DFT results

1. free-standing HfO$_2$ slab (parent phase: polar orthorhombic Pca21, orientation: (010), cation layers: 6), polar c axis, coverage of 4 H$_2$O per 26 Å² on each face: HSE06 on r2SCAN+rVV10 geometries (remark: not checked against measurements; some molecules are loosely bound and turn easily; sensitive to the arrangement of H; the k-mesh can miss a band edge) electron affinity measured from the bulk E$_C$ to the mean of the two surface vacuum levels 2.50 eV
2. free-standing Hf$_{0.5}$Zr$_{0.5}$O$_2$ slab (parent phase: polar orthorhombic Pca21, orientation: (101), cation layers: 8), 1 H$_2$O adsorbed for every 37 Å² of each face, alternately stacked Hf and Zr planes, polar direction parallel to c: one-shot HSE06 on r2SCAN+rVV10 orbitals and geometries (remark: not checked against measurements; it may have no barrier to the lower form; sensitive to the arrangement of H; only metastable; the k-mesh can miss a band edge) depth of the bulk conduction band minimum below the vacuum level of the positive polar face 1.01 eV, depth of the bulk conduction band minimum below the vacuum level of the negative polar face 2.91 eV
3. slab model of the tetragonal ZrO$_2$ (101) surface (P42/nmc, free-standing, 5 cation layers), indexed with a = 3.6 Å, b = 3.6 Å, c = 5.2 Å, no adsorbates: r2SCAN+rVV10 (remark: not checked against measurements; the k-mesh can miss a band edge) electron affinity measured from the bulk E$_C$ to the mean of the two surface vacuum levels 3.00 eV
4. free-standing β-Ga$_2$O$_3$ (001) slab (C2/m phase) with 6 cation layers, indexed with a = 12.2 Å, b = 3.0 Å, c = 5.8 Å, no adsorbates: one-shot HSE06 on r2SCAN+rVV10 orbitals and geometries (remark: not checked against measurements; the k-mesh can miss a band edge) electron affinity measured from the bulk E$_C$ to the mean of the two surface vacuum levels 6.41 eV